Task: estimate the r²SCAN result for MnAl2 in Cmmm, no. 65.
Answer: bare plasma frequency ωpl 3.19 eV, Fermi-surface rms average of vF 4.33 ×10⁵ m/s, interconnect figure of merit ρλ 24.1 ×10⁻¹⁶ Ω m², ħω_p,min 2.20 eV, largest intraband plasma frequency 3.92 eV and ρλ product along the best axis 16.5 ×10⁻¹⁶ Ω m²